We ran r2SCAN+rVV10 on double perovskite CuBiCs$_{2}$Br$_{6}$ and found that its magnetic moment is 0.00 μB per atom.

We ran r2SCAN+rVV10 on Hf$_{2}$MgN$_{3}$ in P$\bar{3}$m1 and found that its volume is 11.2 Å³ per atom.

We ran DD-r2SCANH with spin-orbit coupling on Ca6La6O3(BO3)8 in Cm and found that its computed band gap is 7.62 eV.

We ran at 0 K, r2SCAN+rVV10 on pseudocubic In$_{2}$CdSe$_{4}$ and found that its largest clamped Pockels coefficient r is 4.73 pm/V, its largest clamped n³r is 82.1 pm/V and its clamped n³r over the permittivity along the field in the best direction is 7.99 pm/V.

We ran r2SCAN+D4 on NbS2Br2 in P-1 and found that its computed band gap is 1.73 eV.

When ScYB$_{4}$C$_{4}$ in P4/m is calculated with r2SCAN meta-GGA, the computed band gap is 0.00 eV.

When KLi4Bi2I in P4/mmm is calculated with r2SCAN+rVV10, the frequency of ²⁰⁹Bi's highest NQR line is 193.43 MHz.

When PaSiTe in I4/mmm is calculated with r2SCAN+rVV10, the formation energy is -0.79 eV per atom.

When LaCuS2 in P21/c is calculated with r2SCAN, averaged at 300 K, the mean hole mass is 0.65 mₑ.

When ThRaN$_{2}$ in P6$_{3}$/mmc is calculated with HSE06 hybrid DFT, the computed least direct gap is 1.40 eV.

When YTe2 in P4/nmm is calculated with DFT (PBEsol), the magnetic moment is 0.00 μB per atom.

We ran r2SCAN+rVV10 on BaLiSb in Pnma and found that its density-of-states mass of the electrons is 0.59 mₑ, its electron mass in the lightest direction is 0.28 mₑ, its electron mass in the heaviest direction is 1.11 mₑ, its electrons' distance to the next band at their edge is 0.41 eV, its density-of-states mass of the holes is 0.62 mₑ and its hole mass in the lightest direction is 0.36 mₑ.

When MgB in P6$_{3}$/mmc is calculated with DFT (PBEsol), the phonon-limited resistivity at 300 K is 6.7 μΩ cm.

When PbSiO$_{4}$ in I4$_{1}$/amd is calculated with r2SCAN meta-GGA, the electron effective mass is 0.21 electron masses.

We ran r2SCAN+rVV10 on Ag$_{3}$AsI$_{6}$ in R3 and found that its density is 5.35 g/cm³, its energy above competing phases is 40 meV/atom and its cohesive energy is 2.33 eV/atom.

We ran HSE06 hybrid DFT on CaPbO2 in C2/c and found that its computed least direct gap is 1.96 eV.

When Pb$_{4}$SnC$_{5}$O$_{15}$ in P1 is calculated with r2SCAN meta-GGA, the volume is 13.2 Å³ per atom.

When InSr$_{2}$N in Cmcm is calculated with rev-vdW-DF2, the volume is 25.7 Å³ per atom.

As measured, Zn2Zr (Fd-3m) has a band gap of 0 eV (cubic Laves, MgCu2 type, a metal, no gap). When C15 Zn$_{2}$Zr in Fd$\bar{3}$m is calculated with r2SCAN meta-GGA, the computed band gap is 0.00 eV.

When Chevrel phase Mo$_{6}$LiSe$_{8}$ is calculated with r2SCAN meta-GGA (remark: the magnetic order is undecided), the largest atomic moment is 0.05 μB, the magnetisation is 0.02 T, the size of the spin polarisation at Fermi level is 10 % and the lead of parallel spins over the best other order is 0.0 meV per magnetic atom.

When erbium orthoniobate in I4₁/amd, no. 141 is calculated with HSE06 hybrid DFT (remark: 4f levels left out), the computed band gap is 5.75 eV.

We ran DFT (PBEsol) on TiWB2 in Amm2 and found that its resistivity at 300 K of a square wire 8 nm wide is 26.0 μΩ cm.

When Al$_{4}$GaW in P6$_{3}$22 is calculated with phonons alone in PBEsol, at 300 K, the mean free path of electrons at 300 K is 27.2 nm.

We ran r2SCAN+D4 on BN in P$\bar{6}$m2 and found that its magnetic moment is 0.00 μB per atom.

When BeCu$_{2}$SiS$_{4}$ in I$\bar{4}$ is calculated with r2SCAN meta-GGA, the computed band gap is 2.16 eV.

We ran anisotropic Eliashberg theory in PBEsol on HfMoB2 in Amm2 and found that its superconducting temperature by anisotropic Eliashberg theory is 0.0 K.

When Pd$_{2}$MgCa$_{2}$ in Immm is calculated with DFT (PBEsol), the phonon-limited resistivity at 300 K is 6.8 μΩ cm.

We ran r2SCAN meta-GGA on Al$_{8}$SrBa in P4/mmm and found that its density is 3.19 g/cm³, its energy above competing phases is 3 meV/atom, its cohesive energy is 3.52 eV/atom and its states at Fermi level is 0.25 per eV per atom.

In the lab, OsSi (P213) shows a band gap of 0.34 eV (direct). We ran r2SCAN meta-GGA on B20 OsSi and found that its computed band gap is 0.61 eV.

When SnZr in F$\bar{4}$3m is calculated with derived from G0W0@r2SCAN, the computed band gap by G0W0 is 0.51 eV.

When HgBaO$_{2}$ in R$\bar{3}$m is calculated with r2SCAN meta-GGA, the electronic permittivity is 3.47.

We ran r2SCAN+rVV10 on Bi$_{2}$SnAgK$_{4}$ in Pma2 and found that its magnetic moment is 0.00 μB per atom.